DFT results

Compound, Symmetry, System, Functional, Remark, Result
tetragonal Cs3PdH5, P4/mbm, -, PBEsol+DMFT, -, largest screened d-shell local moment in the paramagnetic phase 0.000 Bohr magnetons; largest unscreened (instantaneous) d-shell local moment 0.663 Bohr magnetons
orthorhombic ruthenium diboride, -, -, PBEsol+DMFT, -, largest screened d-shell local moment in the paramagnetic phase 0.000 Bohr magnetons; largest unscreened (instantaneous) d-shell local moment 1.503 Bohr magnetons; quasiparticle mass enhancement factor m*/mb 1.074
Ruddlesden-Popper Sr3Fe2O6, -, "(101) face, 3.7 Å thick", PBEsol+DMFT, not the ground state, largest screened d-shell local moment in the paramagnetic phase 4.693 Bohr magnetons; largest unscreened (instantaneous) d-shell local moment 4.722 Bohr magnetons
triclinic CuPbF6, P-1, -, PBEsol+DMFT, -, largest screened d-shell local moment in the paramagnetic phase 0.962 Bohr magnetons; largest unscreened (instantaneous) d-shell local moment 0.989 Bohr magnetons
orthorhombic Cr2CoC, Pnma, "(010) face, 9.7 Å thick", PBEsol+DMFT, -, largest screened d-shell local moment in the paramagnetic phase 2.077 Bohr magnetons; largest unscreened (instantaneous) d-shell local moment 2.817 Bohr magnetons
cubic YMn3Ga4O12, Im-3, -, PBEsol+DMFT, not the ground state, largest screened d-shell local moment in the paramagnetic phase 3.957 Bohr magnetons; largest unscreened (instantaneous) d-shell local moment 4.034 Bohr magnetons
cubic Hf2MoPd, Fm-3m, -, PBEsol+DMFT, -, largest screened d-shell local moment in the paramagnetic phase 0.022 Bohr magnetons; largest unscreened (instantaneous) d-shell local moment 1.682 Bohr magnetons; quasiparticle mass enhancement factor m*/mb 1.047
bcc Fe, Im-3m, -, PBEsol+DMFT, -, largest screened d-shell local moment in the paramagnetic phase 1.630 Bohr magnetons; largest unscreened (instantaneous) d-shell local moment 2.270 Bohr magnetons
tetragonal Fe3Pt, I4/mmm, -, PBEsol+DMFT, -, largest screened d-shell local moment in the paramagnetic phase 2.007 Bohr magnetons; largest unscreened (instantaneous) d-shell local moment 2.509 Bohr magnetons
CrAg8, I4/mmm, "neutral Ag vacancy (next to 11 Ag and 1 Cr), 27-atom cell", PBEsol+DMFT, -, largest screened d-shell local moment in the paramagnetic phase 4.656 Bohr magnetons; largest unscreened (instantaneous) d-shell local moment 4.695 Bohr magnetons
Mn2Pd3Au6, C2/m, -, PBEsol+DMFT, -, largest screened d-shell local moment in the paramagnetic phase 3.973 Bohr magnetons; largest unscreened (instantaneous) d-shell local moment 4.055 Bohr magnetons
fergusonite lutetium niobate, -, "Ru-for-Nb substitution, 12.5% Ru doping", PBEsol+DMFT, -, largest screened d-shell local moment in the paramagnetic phase 0.782 Bohr magnetons; largest unscreened (instantaneous) d-shell local moment 1.567 Bohr magnetons
orthorhombic TaMn2B4, Immm, -, PBEsol+DMFT, -, largest screened d-shell local moment in the paramagnetic phase 1.488 Bohr magnetons; largest unscreened (instantaneous) d-shell local moment 2.334 Bohr magnetons
orthorhombic W2Mo, Cmcm, "(001) face, 11.1 Å thick", PBEsol+DMFT, -, largest screened d-shell local moment in the paramagnetic phase 0.113 Bohr magnetons; largest unscreened (instantaneous) d-shell local moment 1.771 Bohr magnetons; quasiparticle mass enhancement factor m*/mb 1.037
monoclinic Mn3Ga2Al, P2/m, -, PBEsol+DMFT, -, largest screened d-shell local moment in the paramagnetic phase 2.738 Bohr magnetons; largest unscreened (instantaneous) d-shell local moment 3.096 Bohr magnetons
Ta2TiC3, P-3m1, -, PBEsol+DMFT, -, largest screened d-shell local moment in the paramagnetic phase 0.059 Bohr magnetons; largest unscreened (instantaneous) d-shell local moment 1.493 Bohr magnetons
monoclinic Co2Ge3O8, C2/m, "Sb-for-Ge substitution (site 2 of 2), on 1 of 6 sublattice sites", PBEsol+DMFT, -, largest screened d-shell local moment in the paramagnetic phase 2.918 Bohr magnetons; largest unscreened (instantaneous) d-shell local moment 2.935 Bohr magnetons
Mn3B4, Immm, -, PBEsol+DMFT, -, largest screened d-shell local moment in the paramagnetic phase 1.194 Bohr magnetons; largest unscreened (instantaneous) d-shell local moment 2.181 Bohr magnetons; quasiparticle mass enhancement factor m*/mb 3.006
tetragonal AgCuTl2Cl6, I4/mmm, -, PBEsol+DMFT, -, largest screened d-shell local moment in the paramagnetic phase 0.011 Bohr magnetons; largest unscreened (instantaneous) d-shell local moment 0.321 Bohr magnetons
V6Ge2P, P31m, -, PBEsol+DMFT, -, largest screened d-shell local moment in the paramagnetic phase 0.300 Bohr magnetons; largest unscreened (instantaneous) d-shell local moment 1.893 Bohr magnetons
cubic ruthenium dioxide, Pa-3, -, PBEsol+DMFT, -, largest screened d-shell local moment in the paramagnetic phase 0.479 Bohr magnetons; largest unscreened (instantaneous) d-shell local moment 1.664 Bohr magnetons
Co8In, I4/mmm, "(001) surface, 7.1 Å film", PBEsol+DMFT, -, largest screened d-shell local moment in the paramagnetic phase 1.518 Bohr magnetons; largest unscreened (instantaneous) d-shell local moment 1.828 Bohr magnetons; quasiparticle mass enhancement factor m*/mb 3.854
tetragonal Fe6AlSn, P4/mmm, "neutral Sn vacancy, 32-atom supercell", PBEsol+DMFT, -, largest screened d-shell local moment in the paramagnetic phase 2.266 Bohr magnetons; largest unscreened (instantaneous) d-shell local moment 2.580 Bohr magnetons
trigonal HfNi2As2, P-3m1, "neutral Hf vacancy, 30-atom supercell", PBEsol+DMFT, -, largest screened d-shell local moment in the paramagnetic phase 0.077 Bohr magnetons; largest unscreened (instantaneous) d-shell local moment 1.013 Bohr magnetons
rhombohedral Pd2Se3, R-3c, -, PBEsol+DMFT, -, largest screened d-shell local moment in the paramagnetic phase 0.049 Bohr magnetons; largest unscreened (instantaneous) d-shell local moment 0.938 Bohr magnetons; quasiparticle mass enhancement factor m*/mb 1.059
LaMn2SiN, Cmcm, "(100) surface, 5.7 Å film", PBEsol+DMFT, not the ground state, largest screened d-shell local moment in the paramagnetic phase 3.008 Bohr magnetons; largest unscreened (instantaneous) d-shell local moment 3.308 Bohr magnetons
Mn4Co3, R-3, "Cd substituting for Mn (next to 6 Co and 2 Mn), 1 in 16", PBEsol+DMFT, -, largest screened d-shell local moment in the paramagnetic phase 3.338 Bohr magnetons; largest unscreened (instantaneous) d-shell local moment 3.546 Bohr magnetons
trigonal Ti3Pd4In2, P-3m1, -, PBEsol+DMFT, -, largest screened d-shell local moment in the paramagnetic phase 0.381 Bohr magnetons; largest unscreened (instantaneous) d-shell local moment 1.694 Bohr magnetons; quasiparticle mass enhancement factor m*/mb 1.284
rhombohedral ZnMn3O7, R-3, "Cd-for-Zn substitution, on 1 of 4 sublattice sites", PBEsol+DMFT, not the ground state, largest screened d-shell local moment in the paramagnetic phase 2.937 Bohr magnetons; largest unscreened (instantaneous) d-shell local moment 3.139 Bohr magnetons
KH2MnPO5, Pmn21, "(100) surface, 8.5 Å film", PBEsol+DMFT, not the ground state, largest screened d-shell local moment in the paramagnetic phase 4.863 Bohr magnetons; largest unscreened (instantaneous) d-shell local moment 4.876 Bohr magnetons
tetragonal HfRhNi2, P4/mmm, "neutral Hf vacancy, 32-atom supercell", PBEsol+DMFT, -, largest screened d-shell local moment in the paramagnetic phase 0.236 Bohr magnetons; largest unscreened (instantaneous) d-shell local moment 1.201 Bohr magnetons
trigonal Li2CrO2F, P-3m1, "Hg-for-Li substitution, on 1 of 8 sublattice sites", PBEsol+DMFT, not the ground state, largest screened d-shell local moment in the paramagnetic phase 2.982 Bohr magnetons; largest unscreened (instantaneous) d-shell local moment 3.139 Bohr magnetons